## Ge(110) terminated with 1 ML H (one per top Ge atom) and loaded with 4.4 HCl/nm², removal of one surface atom as GeCl4(g), 1.36 nm² cell
RPBE//r2SCAN+rVV10 results
remark: not checked against measurements; a rebuilt layer, which a real surface needn't reach; an upper bound
removal energy (at the easiest site found, with any ligands taken from the surface): 0.71 eV

## 4H-SiC(11-20), clean before adsorbing 18.6 H nm⁻², removal of one surface atom as CH4(g), 1.07 nm² cell
rev-vdW-DF2//r2SCAN+rVV10 results
remark: not checked against measurements; a rebuilt layer, which a real surface needn't reach; an upper bound
removal energy (at the easiest site found, with any ligands taken from the surface): 3.15 eV

## Br adsorbed on clean Si(111)-2×2 (adatom and rest-atom structure), 2.6 atoms/nm², removal of one surface atom as SiBr4(g), 1.53 nm² cell
HSE06//r2SCAN+rVV10 results
remark: not checked against measurements; an upper bound
removal energy (at the easiest site found, with any ligands taken from the surface): 4.91 eV

## ZrN(100) + 2.4 F/nm² (adsorbed on the bare surface), removal of one surface atom as ZrF(g), 0.84 nm² cell
rev-vdW-DF2//r2SCAN+rVV10 results
remark: not checked against measurements; an upper bound
removal energy (at the easiest site found, with any ligands taken from the surface): 8.54 eV

## reconstructed hydroxylated tetragonal SrTiO3(001), SrO-terminated, with OH bridging two Sr and lattice OH, after adsorbing 1.7 HCl per nm², removal of one surface atom as H2O(g), 1.21 nm² cell
rev-vdW-DF2//r2SCAN+rVV10 results
remark: not checked against measurements; a rebuilt layer, which a real surface needn't reach; an upper bound
removal energy (at the easiest site found, with any ligands taken from the surface): 0.89 eV